Calculated properties

* monoclinic K<sub>2</sub>NbO<sub>6</sub>Sb in Pm, shear strain of +3% between the [100] and [010] directions: r2SCAN+rVV10 CBM effective mass 0.27 m0
* trigonal Hg<sub>2</sub>Mg<sub>2</sub>S<sub>3</sub>Se in P3m1: mBJ CBM effective mass 0.22 m0
* trigonal H<sub>2</sub>O<sub>6</sub>Sb<sub>2</sub>Ti in P-3m1: PBE CBM effective mass 0.56 m0
* cubic perovskite PTO: PBE (remark: doubtful) CBM effective mass 0.70 m0
* delta-GaSe in P63mc, +1% uniaxial strain along [11-20]: r2SCAN CBM effective mass 0.14 m0 [expt.: unstrained GaSe (phase not stated): electron mass = 0.17 m_e (in the basal plane, direct-gap conduction band minimum)]
* trigonal BrCl<sub>2</sub>K<sub>3</sub> in P-3m1: PBE+D3(BJ) CBM effective mass 0.38 m0
* Pb2LaNbO6 in Pmm2, -1% uniaxial strain along [001]: PBEsol CBM effective mass 0.40 m0
* cubic perovskite SZO, biaxially strained by +3% in the (111) plane, cell otherwise fixed: PBEsol CBM effective mass 0.50 m0
* cubic BaSeO<sub>4</sub> (barium selenate) in F-43m: PBE CBM effective mass 0.44 m0
* trigonal SSeZn<sub>2</sub> in P3m1, (0001) plane strained biaxially by -3%: PBE CBM effective mass 0.14 m0
* trigonal CsRbZrF<sub>6</sub> (cesium rubidium zirconium fluoride) in P-3m1: r2SCAN (remark: doubtful: the result may have an error that comes from the set-up or the analysis) CBM effective mass 4.49 m0
* orthorhombic Ta<sub>2</sub>O<sub>5</sub> (tantala) in Pmmn, (001) plane strained biaxially by +2.25%: PBEsol CBM effective mass 0.42 m0